DFT results

Within ωB97M-V//ωB97X-D3(BJ), gaseous CuF (name: copper monofluoride) is found to have a ΔE_relax (cation, neutral geometry → cation geometry) of -0.11 eV and an anion relaxation energy (E_relaxed − E_neutral geometry) of -0.03 eV.
A Zn atom (neighbours O at 1.94, 1.97 and 2.06 Å; nearest metal Zn at 3.19 Å; 1.72 Å from the defect) at an O vacancy (charge +2; the missing O was bonded to 3 In and 1 Zn; nearest metals Zn at 1.7 Å, In at 2.2 Å, In at 2.3 Å, Ga at 3.1 Å and Ga at 3.3 Å) in amorphous InGaZnO4 was studied in HSE06 ΔSCF on r2SCAN geometries (remark: not checked against measurements; a learned potential made the glass; includes a lasting rearrangement of the glass; without the cell's charged background, about 0.2 eV higher per unit of positive charge), where its Zn 2p core-level binding energy shift relative to the Zn average in the defect-free film equals 1.20 eV.
SiH adsorbed on Ir(211) was studied in rev-vdW-DF2, where its smallest bond length between Si of the adsorbate and Ir of the surface equals 2.44 Å and its d_Si–H of the adsorbed species equals 1.50 Å.
Within harmonic transition-state theory on rev-vdW-DF2, the CH2N* → HCN* + H* step on the Si-terminated RhSi(011) slab (MnP prototype, axes b < a < c) (remark: this method missed its lab check on barriers) is found to have a log10(k1/s⁻¹), forward step, T = 200 °C of 4.0, a log10(k1/s⁻¹), forward step, T = 300 °C of 5.4, a log10(k1/s⁻¹), forward step, T = 400 °C of 6.4 and a log10 of the reverse rate constant in s⁻¹ at 300 °C, per site at unit coverages of 8.3.
A Si atom (bonded to 4 O at 1.60 to 1.65 Å; 0.5 Å into the amorphous SiO2 from the interface) in a stack of amorphous SiO2 on amorphous InGaZnO4 (model 2) was studied in HSE06 ΔSCF (remark: atoms' shifts narrowly missed their lab check; one small model of the interface; the frozen core made Si's shifts 12% too large in test molecules), where its core-level shift (CLS) of Si 2p from its mean binding energy at interior sites of the amorphous SiO2 equals -0.63 eV.
Within ωB97X-D3(BJ), gaseous Fe(C2Me2)(CO)3⁺ (quartet, cation of: (2-butyne)tricarbonyliron) (remark: a ground state's spin is unsure) is found to have a minimum Hirshfeld spin population of an individual coordinated CO of 0.03 and a highest Hirshfeld spin population among the CO ligands of 0.07.
Within r2SCAN + a Boltzmann size-effect model, CuNi2Ti (Pmmn) (averaged over crystal orientations, single-crystalline, specularity p = 0, a axis shorter than b) (remark: not checked against measurements; its bulk resistivity comes from a calculation that missed its lab check) is found to have a ρ_film (5 nm, 295 K) of 31.1 uOhm cm, a ρ_film (10 nm, 295 K) of 24.1 uOhm cm, a ρ_film (20 nm, 295 K) of 20.4 uOhm cm and a ρ_film (50 nm, 295 K) of 18.2 uOhm cm.
Within r2SCAN with semicore states, an O atom (bonded to 3 In and 1 Ga at 1.94 to 2.43 Å) in amorphous In-Ga-Zn oxide (In:Ga:Zn = 2:2:1) (defect-free, quenched sample 1) (remark: such values missed their lab check; a learned potential made the glass) is found to have a NQCC C_Q for ¹⁷O of 3.31 MHz.
Within LDA on r2SCAN+rVV10 geometries, the W/o-Hf0.5Zr0.5O2/W stack in short circuit ((001)-oriented Pca2_1 film, (110)-oriented metal) (8 cation planes thick, ordered alloy, bcc W strained to fit the film, abrupt single-domain model, polarization counted from cubic fluorite, polarized from bottom to top, with one O moved from the film's outermost layer into the electrode at the bottom interface, one per 79 Å², neutral cell) (remark: not checked against measurements; the moved atom left the layer that it was put in; an unfinished lab check has two electrodes in the wrong order) is found to have a film-to-electrode O transfer energy ΔE of 3.27 eV.
Within r2SCAN+rVV10, one In atom on free-standing monolayer 1H-MoSe2 with a vacancy of one Mo and all its six Se neighbours (where it lands, in a periodic sheet of 74 atoms) is found to have an ε_HOMO relative to E_vac on the atom's side of -5.42 eV and a bottom empty electronic level, measured from the vacuum level on the side where the atom sits of -5.15 eV.
Within transition-state theory on optB88-vdW//r2SCAN+rVV10, MoOCl4 adsorbed on a full inhibitor layer of aniline (bound by aniline → C6H6N* + ½ H2; 2.0 per nm²), less one molecule per cell, on W (110), bare (1.48 nm² supercell, gas pressure 10 Pa) (remark: not checked against measurements; with estimated vibrations) is found to have a log10 of the equilibrium site occupancy (fraction of sites) by the intact molecule at 400 °C, neglecting reactions of 0.0.
Within PBEsol at r2SCAN's lattice, the complex formed by interstitial H and a native O interstitial in α-quartz silicon dioxide (P3221) (charge state 0, C1 symmetry) is found to have a H···O distance from the defect H atom to the nearest acceptor it points toward of 1.833 Å and a length of the defect's O-H bond of 0.994 Å.
A Pb atom occupying a Si lattice site in 4H-silicon carbide (polytype 4H, site Si_h, defect charge q = 0, defect conc. 1E20/cm3, directional avg.) was studied in HSE06 (partly with r2SCAN force constants) + T-matrix and Boltzmann transport (remark: the same calculation in r2SCAN missed its lab check; from a small supercell, whose images affect the defect strongly), where its κ_lat(200 K) equals 184 W/mK, its κ_lat(400 K) equals 116 W/mK and its κ_lat(600 K) equals 86.1 W/mK.
Within rev-vdW-DF2, adsorbed CCHCHCHC on Ru(0001) with preadsorbed N at 3.9 atoms/nm² (slab cell with a surface area of 1.02 nm²) (remark: the layer rearranges into a higher form than its reference, and a lower one may exist; the search may have missed a lower arrangement of the layer) is found to have a smallest bond length between C of the adsorbate and Ru of the surface of 1.97 Å, an intra-adsorbate C–C bond length of 1.42 Å and a d_C–H of the adsorbed species of 1.09 Å.
Within LAK, C36 Zn2Nb (structure optimized with r2SCAN) is found to have a mean Fermi velocity vF of 4.13 ×10⁵ m/s.
the gas-phase dissociation Rh(MeCp)(CO)2 → Rh(CO)2 + MeCp was studied in B2GP-PLYP-D3(BJ)//ωB97X-D3(BJ) (remark: not checked against measurements), where its bond dissociation energy at 0 K equals 4.09 eV.
wurtzite Al0.75Sc0.25N doped with Si (6.25% of cation sites), charge-compensated by cation vacancies (2.08% of cation sites) ((0001) thin film under -2% biaxial strain, one quasirandom Al32Sc12Si3N48 supercell) was studied in r2SCAN+rVV10, where its theoretical density equals 3.423 g/cc, its effective polar optical phonon frequency in the plane normal to c equals 635 1/cm and its effective polar phonon frequency along the c axis equals 540 1/cm.
Within r²SCAN, interstitial Cl diffusion in TaN (tantalum mononitride) (P-62m) (at the rate-limiting saddle point for three-dimensional migration, Cl adjacent to 4 Ta and 6 N, host N shifted off the lattice sites, while at equilibrium Cl replaces one N and pushes it out) is found to have a partial charge on chlorine from Bader analysis of -0.66 e and a QTAIM atomic basin volume of Cl of 12.0 Å³.
Au_3/TiN(111)-Ti (clean surface, Ti-terminated) (most stable configuration found, no reaction with the surface) was studied in PBEsol (remark: the same calculation in r2SCAN+rVV10 missed its lab check; the slab's magnetism may be an artefact), where its formation energy per atom with respect to bulk metal equals -0.86 eV and its Eb = (E_slab + n E_atom − E_cluster/slab)/n equals 4.60 eV.
Within optB88-vdW//rev-vdW-DF2, TaBr2(ads) on TaSi2(10-12) with Si termination (remark: the same calculation in rev-vdW-DF2 missed its lab check) is found to have an E_f [reference phases: Ta(s), HBr(g), H2(g)] of -3.19 eV.
Within r²SCAN, an In atom (neighbours O at 2.07, 2.08, 2.14 and 2.15 Å; nearest metal In at 3.00 Å; 2.8 Å from the defect) at an O vacancy holding one H (charge 0; as H on metal; the missing O was bonded to 3 In and 1 Zn; nearest metals Zn at 1.9 Å, In at 2.2 Å, In at 2.8 Å, In at 3.4 Å and Zn at 3.8 Å) in non-crystalline In–Ga–Zn oxide with [In]:[Ga]:[Zn] = 1:1:2 (remark: not checked against measurements; a learned potential made the glass; this method's Ga and In couplings were 30 to 70% too small in two measured radicals; the isotropic part lacks core polarization; this form is never the stable one in HSE06) is found to have an A_iso(¹¹⁵In) of 255 MHz, a ¹¹⁵In hyperfine interaction along the principal axis of weakest coupling of 224 MHz, a second-strongest principal hyperfine coupling to the indium-115 nucleus of 226 MHz and a ¹¹⁵In hyperfine interaction along the principal axis of strongest coupling of 314 MHz.
Within RPBE//rev-vdW-DF2, Rh(cyclo[CCHCHCHCH])(CO)2 adsorbed on Rh(111) precovered with 5.7 CO per nm² (slab cell with a surface area of 1.57 nm²) (remark: the same calculation in rev-vdW-DF2 missed its lab check on clean surfaces; a ligand is bound by another atom than usual) is found to have an adsorption energy penalty vs. the clean surface (positive = weaker binding) of 0.76 eV.
Within harmonic transition-state theory on optB88-vdW//rev-vdW-DF2, the reaction Ni(iPr-amd)2* → Ni(CH3CH(CH2)NC(CH3)NCH(CH3)CH3)(iPr-amd)* + H* on Al/Ni-terminated NiAl(110) (iPr-amd: N,N'-diisopropylacetamidinate) (remark: the same calculation in rev-vdW-DF2 missed its lab check on barriers) is found to have a log10(k1/s⁻¹), forward step, T = 200 °C of 2.6, a log10(k1/s⁻¹), forward step, T = 300 °C of 4.4, a log10(k1/s⁻¹), forward step, T = 400 °C of 5.7, a log10 of the reverse rate constant in s⁻¹ at 300 °C, per site at unit coverages of -2.2 and a log10 of the reaction probability per incident gas molecule at 300 °C of 0.0.
Within HSE06-D3(BJ)//r2SCAN+rVV10, the reaction PH3 → PH2* + H* (opening one of the surface's Si-Si bonds) on Si(100)-(2×1), with one H on each dimer atom (1.18 nm² cell) (remark: not checked against measurements) is found to have an E(adsorbed products) − E(separated reactants) of -0.41 eV.